First-principles data

Ge3As2Te6 [R-3m, no. 166], negative charge carriers (e⁻) by r²SCAN+SOC (remark: The undoped crystal's own electrons and holes change the coefficient by 10 μV/K or more up to 10¹⁸ per cm³ at 300 K, up to 10²⁰ at 600 K and up to 10²⁰ at 900 K, and the second set's often at heavier doping and lower temperature too. Those values, of which some even have their sign reversed, hang on the gap, and on giving electrons and holes the same relaxation time. r2SCAN usually makes a gap too narrow) => Seebeck coefficient at 900 K and a carrier concentration of 1e+18 cm⁻³ 20 μV/K, Seebeck coefficient at 900 K and a carrier concentration of 1e+19 cm⁻³ -2 μV/K, Seebeck coefficient at 900 K and a carrier concentration of 1e+20 cm⁻³ -163 μV/K, Seebeck coefficient at 900 K and a carrier concentration of 1e+21 cm⁻³ -150 μV/K
Zn2Ti3O8 [P4332, no. 212], negative charge carriers (e⁻) by r²SCAN+SOC => Seebeck coefficient at 900 K and a carrier concentration of 1e+21 cm⁻³ -89 μV/K